| crystal | space group | case | functional | remark | result |
|---|---|---|---|---|---|
| rutile germanium dioxide | - | +2% uniaxial strain parallel to [001] | GGA-PBE | - | orientationally averaged effective hole mass (harmonic average) 1.249 m₀; E_strained − E_unstrained 4.300 meV per atom; axial stress under uniaxial loading (tensile positive) 6.852 GPa |
| Mg₃SeTe₂ | No. 44 | - | GGA-PBEsol | doubtful | orientationally averaged effective hole mass (harmonic average) 0.750 m₀ |
| PbSnO₃ (lead metastannate) | No. 99 | - | GGA-PBEsol | doubtful | orientationally averaged effective hole mass (harmonic average) 1.670 m₀ |
| SrCaTi2O6 | I-42m | -3.6% biaxial strain in the (001) plane, other dimensions held | BLYP | - | orientationally averaged effective hole mass (harmonic average) 0.930 m₀ |
| ZnGeN₂ (zinc germanium nitride) | No. 166 | - | optB88-vdW | - | orientationally averaged effective hole mass (harmonic average) 0.639 m₀; shear modulus (VRH average) 117.9 GPa; VRH Young's modulus 294.9 GPa; elastic constant C11 400.4 GPa; elastic constant C12 107.5 GPa |
| Li2CdSiO4 | C2/m | +2.4% biaxial strain in the (001) plane, other dimensions held | GGA-PBE | - | orientationally averaged effective hole mass (harmonic average) 1.346 m₀; E_strained − E_unstrained 7.910 meV per atom; direction-averaged in-plane stress σip (positive for tension) 4.874 GPa |
| In₄Ga₃AlN₈ | No. 81 | +2% (001) biaxial strain | GGA-PBEsol | - | orientationally averaged effective hole mass (harmonic average) 0.204 m₀; E_strained − E_unstrained 5.620 meV per atom; direction-averaged in-plane stress σip (positive for tension) 3.403 GPa |
| ZrSn₂S₆ | No. 12 | -2.25% (001) biaxial strain | DFT-LDA | - | orientationally averaged effective hole mass (harmonic average) 0.468 m₀ |
| Y₃In₄N₇ | No. 12 | - | GGA-PBEsol | doubtful | orientationally averaged effective hole mass (harmonic average) 0.604 m₀ |
| BaCl₂ (barium chloride) | No. 62 | -2.25% (100) biaxial strain | rSCAN | - | orientationally averaged effective hole mass (harmonic average) 1.268 m₀ |
| KBiO₂ | No. 166 | - | r2SCAN meta-GGA | - | orientationally averaged effective hole mass (harmonic average) 2.220 m₀ |
| In₂GaAl₅N₈ | No. 156 | +0.8% (0001) biaxial strain | GGA-PBE | - | orientationally averaged effective hole mass (harmonic average) 0.790 m₀; E_strained − E_unstrained 1.595 meV per atom; direction-averaged in-plane stress σip (positive for tension) 2.749 GPa |
| ordered Al₀.₅Ga₁.₅O₃ | No. 8 | -1% (010) biaxial strain | GGA-PBE | doubtful | orientationally averaged effective hole mass (harmonic average) 3.138 m₀ |
| Sc₃AlO₆ | No. 155 | - | DFT-LDA | doubtful | orientationally averaged effective hole mass (harmonic average) 1.308 m₀ |
| Li₂ZnSnS₄ | No. 82 | - | vdW-DF-cx | - | orientationally averaged effective hole mass (harmonic average) 0.555 m₀ |
| KLiTe | No. 129 | +1.5% (001) biaxial strain | r2SCAN+D3(BJ) | doubtful | orientationally averaged effective hole mass (harmonic average) 0.705 m₀ |
| InGaN2 | Cm | - | GLLB-SC | - | orientationally averaged effective hole mass (harmonic average) 0.250 m₀ |
| YAlO₃ (yttrium orthoaluminate) | No. 74 | -0.75% uniaxial strain parallel to [001] | LAK | doubtful | orientationally averaged effective hole mass (harmonic average) 1.065 m₀ |
| B2NP | P3m1 | - | GGA-PBE | - | orientationally averaged effective hole mass (harmonic average) 0.326 m₀; shear modulus (VRH average) 185.4 GPa; VRH Young's modulus 431.6 GPa; elastic constant C11 444.1 GPa; elastic constant C12 94.12 GPa |
| MgHgZn₆S₈ | No. 156 | - | PBE+D3(BJ) | - | orientationally averaged effective hole mass (harmonic average) 0.538 m₀ |
| Cd₂Sc₂InGaO₈ | No. 12 | -3% (010) biaxial strain | rev-vdW-DF2 | - | orientationally averaged effective hole mass (harmonic average) 1.403 m₀ |
| InGaSe2 | P-6m2 | +1.6% biaxial strain in the (0001) plane, other dimensions held | r2SCAN+D3(BJ) | - | orientationally averaged effective hole mass (harmonic average) 0.279 m₀; E_strained − E_unstrained 4.239 meV per atom; direction-averaged in-plane stress σip (positive for tension) 1.588 GPa |
| BaSrZr₂O₆ | No. 25 | +0.75% (001) biaxial strain | GGA-PBE | doubtful | orientationally averaged effective hole mass (harmonic average) 1.477 m₀ |
| cubic SbRb₃ | No. 225 | - | r2SCAN meta-GGA | - | orientationally averaged effective hole mass (harmonic average) 0.971 m₀ |
| Mg₄HfN₄ | No. 215 | - | GGA-PBEsol | - | orientationally averaged effective hole mass (harmonic average) 1.216 m₀; shear modulus (VRH average) 75.04 GPa; VRH Young's modulus 190.4 GPa; elastic constant C11 244.1 GPa; elastic constant C12 83.95 GPa |
| CsAgF₂ | No. 123 | - | GGA-PBE | doubtful | orientationally averaged effective hole mass (harmonic average) 1.880 m₀ |
| GaAlP2 | Pmc21 | - | r2SCAN meta-GGA | - | orientationally averaged effective hole mass (harmonic average) 0.367 m₀ |
| Pb₃Ti₂SnO₉ | No. 8 | sheared by +3% between the [001] and [010] axes | r2SCAN meta-GGA | - | orientationally averaged effective hole mass (harmonic average) 0.641 m₀; E_strained − E_unstrained 2.970 meV per atom; shearing stress 2.427 GPa |
| ScCu2GaO4 | P-3m1 | - | mBJ | doubtful | orientationally averaged effective hole mass (harmonic average) 3.166 m₀ |
| GaAlN2 | P3m1 | +2% uniaxial strain along [0001] | DFT-LDA | - | orientationally averaged effective hole mass (harmonic average) 0.596 m₀; E_strained − E_unstrained 4.900 meV per atom; axial stress under uniaxial loading (tensile positive) 7.364 GPa |
| Sr₂TiPbO₆ | No. 87 | - | GGA-PBEsol | doubtful | orientationally averaged effective hole mass (harmonic average) 2.332 m₀ |
| ScYSi2O7 | C2 | - | GGA-PBE | doubtful | orientationally averaged effective hole mass (harmonic average) 2.333 m₀ |